Calculated properties

We ran DFT (r2SCAN) on Ba₂GeO₃ (P-3) and found that its net magnetic moment is 0.00 μB/atom.

When SrMgFe₄O₈ (P-31m) is calculated with hybrid DFT (HSE06), the net magnetic moment is 0.00 μB/atom.

We ran r2SCAN+U+rVV10 on Cs2NaLuAl2V8Si14O46 (P1) and found that its net magnetic moment is 0.05 μB/atom.

When Ti₂VCN₂ (Immm) is calculated with DFT-PBEsol, the net magnetic moment is 0.00 μB/atom.

When HfZr₄C₄ (C2/m) is calculated with DFT (r2SCAN), the net magnetic moment is 0.00 μB/atom.

We ran DFT (r2SCAN) on CaTi5Ag (P21/m) and found that its net magnetic moment is 0.02 μB/atom.

We ran r2SCAN+U on Fe₂MoO₆ (Pbcn) and found that its net magnetic moment is 0.00 μB/atom.

When Li₅(O₂)₆ (P2/m) is calculated with DFT (r2SCAN) (remark: the magnetic order is undecided), the net magnetic moment is 0.41 μB/atom.

We ran DFT (r2SCAN) on Mg₇Sc₅Ti₆S₂₄ (P-3m1) (remark: the magnetic order is undecided) and found that its net magnetic moment is 0.00 μB/atom.

When Fe₁₁Ti₄O₂₀ (C2/c) is calculated with r2SCAN+U, the net magnetic moment is 0.11 μB/atom.

We ran r2SCAN+U on bixbyite-type Fe₂O₃ and found that its net magnetic moment is 0.00 μB/atom. In the lab, Fe2O3 (maghemite (γ)) shows a saturation moment per atom of 0.486 μB (0 K).

We ran DFT (r2SCAN) on PdCuC (P3m1) and found that its net magnetic moment is 0.00 μB/atom.

When Co₂Pt₈Be₇Ga₃ (P4/mmm) is calculated with DFT (r2SCAN) (remark: the magnetic order is undecided), the net magnetic moment is 0.00 μB/atom.

We ran DFT (r2SCAN) on Zn₃RuO₄ (I4/mmm) and found that its net magnetic moment is 0.00 μB/atom.

We ran DFT (r2SCAN) on SrAg₂As₂O₇ (C2) and found that its net magnetic moment is 0.00 μB/atom.

When Bi₂SO₅ (C2) is calculated with r2SCAN+rVV10, the net magnetic moment is 0.00 μB/atom.

When SnAsTe (P-3m1) is calculated with r2SCAN+rVV10, the net magnetic moment is 0.00 μB/atom.

We ran r2SCAN+rVV10 on ZnRuF₇ (Cmmm) (remark: the magnetic order is undecided) and found that its net magnetic moment is 0.17 μB/atom.

We ran DFT (r2SCAN) on Sc₆MnNi (P2₁/m) (remark: the magnetic order is undecided) and found that its net magnetic moment is 0.15 μB/atom.

We ran DFT (r2SCAN) on Cs₄NaPbNS₃ (P2₁/c) and found that its net magnetic moment is 0.00 μB/atom.

When Zr3O5(O2) (P21/m) is calculated with r2SCAN+rVV10, the net magnetic moment is 0.00 μB/atom.

When Hf₂Mn₄Ga₃C₃ (Cmcm) is calculated with DFT (r2SCAN), the net magnetic moment is 0.00 μB/atom.

When rock-salt BaO is calculated with DFT (r2SCAN), the net magnetic moment is 0.00 μB/atom.

We ran r2SCAN+U on ZnNiO3 (R-3) and found that its net magnetic moment is 0.00 μB/atom.